First-principles data

product state of O-H* + RuCp2 → O-Ru(C₅H₅)* + CpH on amorphous HfO₂ with 6.7 OH per nm², H2 adsorbed, 1.19 nm² cell, gas at 10 Pa
functional: transition-state theory on r²SCAN+rVV10
remark: not checked against measurements; one patch of a glass that a learned potential made; the reference surface relaxed to a lower form
log10 of the equilibrium site occupancy (fraction of sites) by the intact molecule at 250 °C, neglecting reactions: -8.4

Ru(0001) surface covered by disordered RuO₂ with 3.8 OH/nm² (Ru native-oxide model), HfCl4 adsorbed on a full inhibitor layer of 3-hexyne (bound by hexyne → C6H10*; 0.6 per nm²), 1.57 nm² cell, gas at 10 Pa
functional: transition-state theory on r²SCAN+rVV10
remark: not checked against measurements; one patch of a glass that a learned potential made; with estimated vibrations
log10 of the equilibrium site occupancy (fraction of sites) by the intact molecule at 250 °C, neglecting reactions: 0.0

bare Ru(0001) surface, bis(cyclopentadienyl)cobalt adsorbed on a full inhibitor layer of acetylacetone (enol) (bound by Hacac → C5H7O2* + ½ H2; 2.5 per nm²), less one molecule per cell,, 1.57 nm² cell, gas at 10 Pa
functional: transition-state theory on optB88-vdW//r²SCAN+rVV10
remark: not checked against measurements; with estimated vibrations
log10 of the equilibrium site occupancy (fraction of sites) by the intact molecule at 250 °C, neglecting reactions: -1.2

bare W(110) surface, WOCl4 adsorbed on a full inhibitor layer of butanethiol (bound by BuSH → C4H9S* + ½ H2; 6.1 per nm²), less one molecule per cell,, 1.48 nm² cell, gas at 10 Pa
functional: transition-state theory on optB88-vdW//r²SCAN+rVV10
remark: not checked against measurements; it binds more strongly between the inhibitors; the adsorbed precursor is ionized, so this holds only at about one per cell; the reference layer relaxed to a lower form; with estimated vibrations
log10 of the equilibrium site occupancy (fraction of sites) by the intact molecule at 400 °C, neglecting reactions: -0.7

bare Cu(111) surface, bis(ethylcyclopentadienyl)ruthenium adsorbed on a full inhibitor layer of p-toluidine (bound by toluidine → C7H8N* + ½ H2; 4.0 per nm²), 1.48 nm² cell, gas at 10 Pa
functional: transition-state theory on r²SCAN+rVV10
remark: not checked against measurements; with estimated vibrations
log10 of the equilibrium site occupancy (fraction of sites) by the intact molecule at 250 °C, neglecting reactions: -9.1

amorphous Al2O3 with 7.2 OH per nm², trimethylindium adsorbed on a full inhibitor layer of aniline (bound by aniline + OH* → C6H6N* + H2O; 4.5 per nm²), 1.11 nm² cell, gas at 10 Pa
functional: transition-state theory on ωB97M-V//r²SCAN+rVV10
remark: not checked against measurements; one patch of a glass that a learned potential made; the slab has a lower form; with estimated vibrations
log10 of the equilibrium site occupancy (fraction of sites) by the intact molecule at 250 °C, neglecting reactions: -7.9

α-cristobalite SiO2(101) with 4.9 OCH3 per nm², Mo(CO)6 adsorbed, 1.63 nm² cell, gas at 10 Pa
functional: transition-state theory on optB88-vdW//r²SCAN+rVV10
remark: not checked against measurements; a lower, reacted state exists
log10 of the equilibrium site occupancy (fraction of sites) by the intact molecule at 250 °C, neglecting reactions: -7.7

TiN(100) (clean surface), dicarbonyl(cyclopentadienyl)(ethyl)ruthenium adsorbed, 1.16 nm² cell, gas at 10 Pa
functional: transition-state theory on rev-vdW-DF2//r²SCAN+rVV10
remark: not checked against measurements
log10 of the equilibrium site occupancy (fraction of sites) by the intact molecule at 250 °C, neglecting reactions: -3.3

(NH₂ + H)/Si(100)-(2×1) (1 NH₂ and 1 H per dimer, all NH₂ on the same side of the row), tricarbonyl(2,3-dimethylbutadiene)ruthenium adsorbed, 1.18 nm² cell, gas at 10 Pa
functional: transition-state theory on optB88-vdW//r²SCAN+rVV10
remark: not checked against measurements
log10 of the equilibrium site occupancy (fraction of sites) by the intact molecule at 250 °C, neglecting reactions: -7.3

bare Co(0001) surface, MoO2Cl2 adsorbed on a full inhibitor layer of butanal (bound by butanal → C4H7O* + ½ H2; 6.1 per nm²), less one molecule per cell,, 1.47 nm² cell, gas at 10 Pa
functional: transition-state theory on rev-vdW-DF2//r²SCAN+rVV10
remark: not checked against measurements; it binds more strongly between the inhibitors; the reference layer relaxed to a lower form; with estimated vibrations
log10 of the equilibrium site occupancy (fraction of sites) by the intact molecule at 400 °C, neglecting reactions: -10.5

bare Rh(111) surface, tetrakis(dimethylamido)hafnium adsorbed on a full inhibitor layer of aniline (bound by aniline → C6H6N* + ½ H2; 3.0 per nm²), 0.99 nm² cell, gas at 10 Pa
functional: transition-state theory on r²SCAN+rVV10
remark: not checked against measurements; r2SCAN+rVV10's magnetism here may be an artefact; with estimated vibrations
log10 of the equilibrium site occupancy (fraction of sites) by the intact molecule at 250 °C, neglecting reactions: -5.3

4H-SiC(0001), with one OH on each top Si atom, tricarbonyl(2,3-dimethylbutadiene)ruthenium adsorbed, 0.98 nm² cell, gas at 10 Pa
functional: transition-state theory on ωB97M-V//r²SCAN+rVV10
remark: not checked against measurements; on the hexagonally stacked one of this polytype's two terraces
log10 of the equilibrium site occupancy (fraction of sites) by the intact molecule at 250 °C, neglecting reactions: -8.6

(0001)-oriented wurtzite ZnO with a hydroxyl-terminated surface carrying 5.6 bridged OH groups/nm², HfCl4 adsorbed on a full inhibitor layer of butanethiol (bound by BuSH + OH* → C4H9S* + H2O; 5.5 per nm²), 1.44 nm² cell, gas at 10 Pa
functional: transition-state theory on rev-vdW-DF2//r²SCAN+rVV10
remark: not checked against measurements; the polar slab has an unscreened field; with estimated vibrations
log10 of the equilibrium site occupancy (fraction of sites) by the intact molecule at 250 °C, neglecting reactions: -10.7

bare Mo(110) surface, MoCl5 adsorbed on a full inhibitor layer of benzenethiol (bound by PhSH → C6H5S* + ½ H2; 2.0 per nm²), less one molecule per cell,, 1.54 nm² cell, gas at 10 Pa
functional: transition-state theory on r²SCAN+rVV10
remark: not checked against measurements; with estimated vibrations
log10 of the equilibrium site occupancy (fraction of sites) by the intact molecule at 400 °C, neglecting reactions: 0.0

OH-terminated wz-CoO(0001), 5.7 bridge-bonded OH per nm², a model for cobalt's native oxide, (cyclopentadienyl)tris(dimethylamido)hafnium adsorbed, 1.40 nm² cell, gas at 10 Pa
functional: transition-state theory on rev-vdW-DF2//r²SCAN+rVV10
remark: not checked against measurements; includes a rearrangement of the surface; this method nearly closes the oxide's gap
log10 of the equilibrium site occupancy (fraction of sites) by the intact molecule at 250 °C, neglecting reactions: -8.0

a-MoO₃ with 4.1 OH/nm² (Mo native oxide model), bis(ethylcyclopentadienyl)ruthenium adsorbed on a full inhibitor layer of butanethiol (bound by BuSH + OH* → C4H9S* + H2O; 4.1 per nm²), 1.46 nm² cell, gas at 10 Pa
functional: transition-state theory on optB88-vdW//r²SCAN+rVV10
remark: not checked against measurements; one patch of a glass that a learned potential made; with estimated vibrations
log10 of the equilibrium site occupancy (fraction of sites) by the intact molecule at 250 °C, neglecting reactions: -3.5

θ-TaN(0001), with a full layer of NH in the places of the next N, tetrakis(dimethylamido)hafnium adsorbed, 0.89 nm² cell, gas at 10 Pa
functional: transition-state theory on rev-vdW-DF2//r²SCAN+rVV10
remark: not checked against measurements; a structure isn't fully relaxed; its electronic state is in doubt
log10 of the equilibrium site occupancy (fraction of sites) by the intact molecule at 250 °C, neglecting reactions: -8.8

amorphous Ta2O5 with 4.7 OH per nm², carrying the product of O-H* + Ru(acac)2(CO)2 → O-Ru(acac)(CO)2* + Hacac, H2 adsorbed, 1.27 nm² cell, gas at 10 Pa
functional: transition-state theory on rev-vdW-DF2//r²SCAN+rVV10
remark: not checked against measurements; one patch of a glass that a learned potential made; the precursor's own reaction is doubtful; the reference surface relaxed to a lower form; the slab has a lower form
log10 of the equilibrium site occupancy (fraction of sites) by the intact molecule at 250 °C, neglecting reactions: -7.3

W native oxide, modeled as a-WO₃ with 4.1 OH/nm², H2 adsorbed on a full inhibitor layer of trimethoxy(propyl)silane (bound by Si(nPr)(OMe)3 + H* → SiC5H13O2* + CH4O; 2.0 per nm²), 1.46 nm² cell, gas at 10 Pa
functional: transition-state theory on ωB97M-V//r²SCAN+rVV10
remark: r2SCAN+rVV10 missed its lab check on layers' densities and losses; one patch of a glass that a learned potential made
log10 of the equilibrium site occupancy (fraction of sites) by the intact molecule at 250 °C, neglecting reactions: -7.5

Cu2O(100) with 5.6 bridging OH per nm² (a model of copper's native oxide), carrying the product of O-H* + MoO2(acac)2 → O-MoO2(acac)* + Hacac, H2 adsorbed, 1.43 nm² cell, gas at 10 Pa
functional: transition-state theory on HSE06-D3(BJ)//r²SCAN+rVV10
remark: not checked against measurements; the precursor's own reaction is doubtful
log10 of the equilibrium site occupancy (fraction of sites) by the intact molecule at 250 °C, neglecting reactions: -7.6